DFT results

Q: What does ωB97M-V with measured sublimation enthalpies and rev-vdW-DF2's formation energy of the solid give for the reaction 2 CoCp(CO)2(g) + 5 Al(CH3)3(g) + 15/2 H2(g) → Co2Al5(s) + 2 CH3CHCH2(g) + 2 C2H4(g) + 4 CO(g) + 10 CH3(g) + 5 CH4(g) (remark: this method missed its lab check)?
A: The reaction enthalpy ΔH at T = 298 K is 10.10 eV.

Task: estimate the scalar-relativistic r2SCAN result for an isolated F⁰–Fe⁰ atom pair (lowest electronic state found).
Answer: E(HOMO) at a distance of 0.125 Å -6.26 eV, E(HOMO) at a distance of 0.15 Å -5.53 eV, E(HOMO) at a distance of 0.2 Å -5.19 eV, E(HOMO) at a distance of 0.25 Å -4.65 eV, E(HOMO) at a distance of 0.3 Å -4.91 eV and E(HOMO) at a distance of 0.35 Å -5.20 eV

Task: estimate the transition-state theory on r2SCAN+rVV10 result for the reaction Ru(C6H6)(chd) → Ru(chd)* + C6H6* (Ru(C6H6)(chd) = (benzene)(1,3-cyclohexadiene)ruthenium) at a full inhibitor layer of butanethiol (bound by BuSH → C4H9S* + ½ H2; 5.6 per nm²), less one molecule per cell, on bare TiN(100) (1.78 nm² cell, gas at 10 Pa) (remark: not checked against measurements; from a constrained structure, not a true saddle; its electronic state is in doubt; the inhibitors move aside, over an unknown barrier; the reference layer relaxed to a lower form; with estimated vibrations).
Answer: log10 of the first-order pre-exponential factor for reaction of the adsorbed species in s⁻¹ at 250 °C 13.0 and lg(k/s⁻¹) for the reaction starting from the adsorbed state, 250 °C -28.3

Task: estimate the HSE06 on r2SCAN geometries result for an O atom (bonded to 4 Zn at 1.91 to 2.11 Å) in amorphous In-Ga-Zn oxide (In:Ga:Zn = 5:1:6) (defect-free, quenched sample 4) (remark: such values missed their lab check; a learned potential made the glass).
Answer: nuclear quadrupole coupling constant C_Q of ¹⁷O -2.03 MHz

Task: estimate the PBEsol result for the band of the Si-H stretch of SiH bonded to three Si (8 modes per cell) on dimerized Si(100) slab (2×1 reconstruction, one terminal H per dimer atom) (1.2 nm² cell).
Answer: ω_harm (intensity-weighted mean) 2098 cm-1

Q: What does LAK on r2SCAN geometries give for an O atom (neighbours Ga at 1.84 Å (which has 5 O), Ga at 1.89 Å (3 O), Zn at 1.97 Å (5 O); 3.1 Å from the defect) at an O vacancy holding one H (charge 0; as H on metal; the missing O was bonded to 2 Ga and 1 Zn; nearest metals Ga at 1.9 Å, Ga at 2.0 Å, Zn at 2.3 Å, Ga at 3.2 Å and Ga at 3.3 Å) in amorphous Ga-Zn oxide (Ga:Zn = 5:1) (remark: a learned potential made the glass; it may ionize in a larger cell; this form is never the stable one in HSE06)?
A: The s-orbital spin population in the atom's PAW sphere is 0.007 electrons and the p spin population ρp inside the atom's PAW sphere is 0.050 electrons.

Q: What does r2SCAN+rVV10//rev-vdW-DF2 give for Al(N(CH₃)₂)Br₂ adspecies on the (111) surface of Al/Sc-terminated Al₃Sc (remark: the same calculation in rev-vdW-DF2 missed its lab check on binding energies)?
A: The Gibbs adsorption energy within the harmonic approximation at 200 °C and 10 Pa is -0.71 eV, the Gibbs adsorption energy within the harmonic approximation at 300 °C and 10 Pa is -0.42 eV and the Gibbs adsorption energy within the harmonic approximation at 400 °C and 10 Pa is -0.13 eV.

Q: What does HSE06//r2SCAN+rVV10 give for α-quartz SiO2(0001) with 9.7 F per nm² (remark: this level lies at the slab's back; a thin slab's edges, which may be those of its other face)?
A: The vacuum-aligned VBM energy is -10.29 eV.